Crystal & Symmetry & Functional & Result \\
\hline
C14H16Cl2PtS2 & P-1 & r2SCAN+rVV10 & nearest neighbours (C–H) 1.08 Å; nearest neighbours (C–C) 1.39 Å; nearest neighbours (C–S) 1.78 Å; nearest neighbours (Pt–S) 2.30 Å; nearest neighbours (Pt–Cl) 2.31 Å \\
Hf3FeAl3Si2 & P-62m & DFT-r2SCAN & states at Fermi level with spin-orbit coupling 0.52 per eV per atom; cohesive energy with spin-orbit coupling 5.31 eV/atom \\
C14H14F2N2NiO10S2 & P-1 & r2SCAN+rVV10 & electrons per atom (filled shells, F 2p) 5.2; band centre from the valence band top (filled shells, F 2p) -6.11 eV \\
CoC4O4·4H2O & C2/c & r2SCAN+U+rVV10 shifted to the HSE06 gap & refractive index at 589 nm (perpendicular to the ab plane) 1.52; refractive index at 589 nm (along a) 1.90; refractive index at 589 nm (along b) 1.95 \\
TaNbNi & Ima2 & DFT-r2SCAN & electrons per atom (filled shells, Ta 5d) 4.0; band centre from the Fermi level (filled shells, Ta 5d) -2.17 eV; electrons per atom (filled shells, Nb 4d) 4.3; band centre from the Fermi level (filled shells, Nb 4d) -2.16 eV; electrons per atom (filled shells, Ni 3d) 8.7; band centre from the Fermi level (filled shells, Ni 3d) -2.79 eV \\
Cr2P3 & C2/m & DFT-r2SCAN & mean Bader basin volume (Cr) 9.7 Å³; mean Bader basin volume (P) 17.8 Å³ \\
Ti2TaZnC & P4/mmm & DFT-r2SCAN & mean Bader basin volume (Ti) 11.0 Å³; mean Bader basin volume (Ta) 17.5 Å³; mean Bader basin volume (Zn) 20.6 Å³; mean Bader basin volume (C) 12.8 Å³ \\
Pt5Ge & P-1 & DFT-r2SCAN & nearest neighbours (Pt–Ge) 2.50 Å \\
C9H12O5 & P-1 & r2SCAN+rVV10 & mean electron effective mass 4.80 electron masses \\
FePdBr7 & Pc & r2SCAN+U+rVV10 & field gradient Vzz (Fe) 3.24 ×10²¹ V/m²; field gradient's asymmetry (Fe) 0.51 \\
AcPtI & P-3m1 & r2SCAN+rVV10 & energy above hull 11 meV/atom; cohesive energy 5.25 eV/atom; density 8.73 g/cm³; formation energy with spin-orbit coupling -1.418 eV/atom \\
Sc3RhZn2 & Cmmm & DFT-r2SCAN & absorption of a small sphere in water (400 to 700 nm) 20 μm²/μm³; absorption of a small sphere in water (700 to 1350 nm) 7.8 μm²/μm³ \\